Calculated properties

Within DFT-PBE, Co3InN (Pm-3m) (spin polarization neglected) is found to have a density of states within about 0.4 eV of the Fermi energy of 1.174 states/eV per atom.